Calculated properties

compound & case & theory & remark & shortest distance across the vacancy, Mo-Mo [Å] \\
\hline
a Mo vacancy in a stack of amorphous Al2O3 between Mo(110) electrodes & in the electrode's outer plane at interface 1, at a site bonded to 3 Al + 10 Mo, 8.9×10¹³ per cm² & r²SCAN & one site in one model; the defect moves or rebonds away from this site & 2.60 \\